Computed values

crystal, space group, system, method, remark, result
Ta3Ga2B2, Immm, -, GGA-PBEsol, -, formation energy -0.3 eV/atom
ordered LiBa₀.₅Sr₀.₅Sb, "P3̄m1, #164", lattice parameters set to Li₂BaCaSb₂ values, MS0, -, computed smallest direct gap 1.082 eV
SnSTe, "P3m1, #156", -, rVV10, -, density of states within about 0.2 eV of the Fermi level 0.409 states/eV per atom
ordered In₀.₂₅Ga₀.₂₅Al₀.₅N, "I4̄2m, #121", "+2.4% biaxial strain in (001), no Poisson relaxation", r²SCAN, -, mean distance to the nearest neighbour 1.975 Å; shortest distance from Al to its first shell of neighbours 1.942 Å; longest distance from Al to its first shell of neighbours 1.942 Å
SrLa, P-6m2, -, PET-OMat-S (machine-learned potential), without LO-TO splitting, highest zone-center phonon 98 cm-1
fluorite-type PtGa2, Fm-3m, +2% uniaxial strain along [001], MS-B86bl, -, "resistivity times mean free path, ρλ (in the basal plane) 8.391 10⁻¹⁶ Ω m²; resistivity times mean free path, ρλ (along c) 7.567 10⁻¹⁶ Ω m²"
L21 FeCo₂Ge, -, uniaxial [110] strain of +1.2%, r²SCAN, -, "density of states within about 0.2 eV of the Fermi level 0.154 states/eV per atom; mean Fermi velocity 9.836 10⁵ m/s; spin polarisation near the Fermi level 97.43 %; largest spin moment on one atom 3.145 μB; energy relative to the unstrained cell 1.347 meV/atom; uniaxial stress, positive in tension 3.201 GPa"
Y₃NbRu₄, "P4/mmm, #123", -, r²SCAN, -, resistivity at 300 K 7 μΩ cm
Mg₆TiO₈, "Fm3̄m, #225", -, r²SCAN, -, volume 10 Å³/atom
SnSiSe₃, "P2₁/c, #14", -, r²SCAN+rVV10, -, hole mass (harmonic mean over directions) 0.724 m_e; highest zone-centre vibration of the computed cell 483.3 cm⁻¹
Cd₄Al₂AsPN₈, "Pm, #6", -, HSE, -, computed band gap 2.2 eV
wurtzite CdSe, -, uniaxial [112̄0] strain of -0.75%, r²SCAN, -, mean transverse strain 0.272 %